compound  space group  theory  remark  result
monoclinic CoPt₂NiGe₄  Pm, No. 6  DFT (LDA)  doubtful: it includes the strain energy of another functional's geometry  ΔHf -0.45 eV/atom
tetragonal NbSe₂F  P4/mmm, No. 123  DFT (r2SCAN)  doubtful: it includes the strain energy of another functional's geometry  relative energy vs. the Amm2 polymorph -17.22 meV per atom